Q: What does DFT (PBEsol) give for Sc2CS [R-3m, No. 166]?
A: The volume per atom is 15 A^3/atom.

Q: What does GFN1-xTB (tight binding) give for ordered Si0.2Ge0.8 [R-3m, No. 166]?
A: The volume per atom is 24 A^3/atom.

Q: What does DFT (r2SCAN) give for FeRh4In5 [P4/mmm, No. 123]?
A: The formation enthalpy is -0.3 eV per atom.

Task: estimate the vdW-DF3-opt1 result for Cs2RbAsF6 [Fm-3m].
Answer: Hill-averaged Poisson ratio 0.332, longitudinal sound velocity v_l (polycrystalline) 3.575 km s⁻¹, v_t (polycrystal) 1.793 km s⁻¹ and Debye characteristic temperature from elastic data 218.8 K

Q: What does optB88-vdW give for TiNb3S8 [P-3m1] (-1% biaxial strain in the (0001) plane)?
A: The electronic density of states near the Fermi level (within about 0.4 eV) is 0.502 states/eV per atom.

Q: What does r²SCAN+rVV10 give for 3R-TaS2 [R3m] (-0.5% biaxial strain in the (0001) plane)?
A: The electronic density of states near the Fermi level (within about 0.2 eV) is 0.733 states/eV per atom and the Fermi velocity averaged over the Fermi surface is 2.750 10⁵ m/s.

Q: What does DFT (PBEsol) give for UOsGa5 [P4/mmm, No. 123] (biaxially strained by +3% in the (100) plane)?
A: The electronic density of states near the Fermi level (within about 0.4 eV) is 0.844 states/eV per atom, the largest local spin magnetic moment μ_spin is 1.755 μ_B, the strain energy E_s is 23.47 meV/atom and the average in-plane stress (σ_xx + σ_yy)/2 (tensile > 0) is 6.631 GPa.

Task: estimate the BEEF-vdW result for Cd2Ga2O5 [R3m] (+5.4% shear strain between [0001] and [11-20]).
Answer: strain energy E_s 2.640 meV/atom and shearing stress (τ) 1.174 GPa

Task: estimate the DFT (PBEsol) result for ordered FeSi4As1.5P2.5 [P1, No. 1] (ordered P1 structure with 47% unlike-atom pairs).
Answer: volume per atom 16 A^3/atom

Q: What does MS-B86bl give for ScCu2GeP [I4mm, No. 107] (in the YCu2GeP lattice)?
A: The electronic density of states near the Fermi level (within about 0.2 eV) is 0.492 states/eV per atom.

Q: What does hybrid DFT (HSE06) give for Pb4CdS3Se2 [I4/mmm, No. 139] (-2.4% uniaxial deformation along [001])?
A: The length of lattice vector a is 4.275 Å, the unit-cell parameter c is 28.93 Å, the density ρ is 7.509 g/cm³, the mean NN distance is 2.732 Å, the minimum distance from Se to its nearest neighbors is 2.656 Å and the largest Se–ligand distance in the first coordination shell is 3.179 Å.

Task: estimate the r²SCAN+SOC result for ordered MgCd0.25Hg0.75LaIn [P-43m, No. 215].
Answer: volume per atom 26 A^3/atom